Calculations on N in place of one Ta atom 3.7 Å below the N-terminated ε-TaN(10-11) surface (N relaxes off the site) with rev-vdW-DF2 (remark: metastable, as a structure with a displaced host atom lies over 1 eV lower) yield a nearest-neighbor N–Ta distance of 1.97 Å.